Computed values

compound	symmetry	method	bulk modulus K [GPa]	lab value
NaHf2Al7Si	P4/nmm	r²SCAN	73	-
Sc2V3C4	I4/m	r²SCAN	194	-
LaV$_3$O$_9$	No. 176	r²SCAN	22	-
Rb$_8$Na$_3$InAl$_4$F$_{24}$	No. 221	r²SCAN	47	-
LaMg2Ni9	R-3m	r²SCAN	140	-
Rb$_2$CrO$_4$	No. 62	r2SCAN+U	28	-
SiO$_2$	No. 12	r2SCAN+rVV10	15	SiO2 (amorphous, fused silica): bulk modulus = 36.6 GPa
Zr$_2$Ge$_3$	No. 59	r²SCAN	121	-
Ca$_3$Ni$_3$Au$_2$	No. 166	r²SCAN	73	-
Zn	R-3m	r2SCAN+rVV10	82	Zn (hcp, P63/mmc): bulk modulus = 59.8 GPa
CsNO$_2$	No. 152	r²SCAN	13	-
Y$_{16}$Pt$_7$Ge$_8$	No. 6	PBEsol	90	-